Calculated properties

| compound | symmetry | method | result |
|---|---|---|---|
| NaPF6 | R-3 | DFT-HSE06 | net magnetic moment μ 0.00 Bohr magnetons per atom |
| LuW4N | I4/mmm | DFT-r2SCAN | shear modulus μ 141 GPa; elastic modulus 359 GPa |
| beryllium indium aluminum telluride BeInAlTe4 | I-4 | DFT-HSE06 | volume 30.5 Å³ per atom |
| FePtF5 | P-1 | r²SCAN with spin-orbit coupling, self-consistent | magnetic anisotropy energy density K calculated self-consistently with r²SCAN 0.36 MJ/m³; MAE per magnetic atom (r2SCAN, self-consistent) 0.219 meV |
| Mn2NBr | R-3m | r²SCAN+rVV10 | volumetric mass density 5.72 g/cm³; cohesive energy 3.95 eV atom⁻¹ |
| indium titanium chloride InTiCl3 | Pnma | r²SCAN+rVV10 | net magnetic moment μ 0.00 Bohr magnetons per atom |
| Na2Mg(SeO4)2·2H2O | P-1 | DFT-r2SCAN | optical dielectric constant calculated with r2SCAN 2.58 |
| CaLa2P2Cl2 | R-3m | DFT-PBE | volume 30.9 Å³ per atom |
| intermetallic Hf4Os5Sn | R-3m | DFT-r2SCAN | bulk elastic modulus 238 GPa |
| CuNi3O4 | C2/m | DFT-r2SCAN | volume 9.2 Å³ per atom |
| uranium iridium germanide UIrGe | P-62m | DFT-r2SCAN | volumetric mass density 14.58 g/cm³; signed distance to the hull of all other phases (positive above) 34 meV/atom; cohesive energy 6.21 eV atom⁻¹; N(E_F) 0.87 per eV per atom |
| Ge3TeCl4 | C2 | DFT-HSE06 | calculated smallest valence-to-conduction band separation at the same k-point 2.40 eV |